InAl$_2$GaAs$_2$PSb (No. 6) by DFT (PBEsol) -> bulk modulus 63 GPa
YSrSi (No. 139) by DFT (PBEsol) -> bulk modulus 44 GPa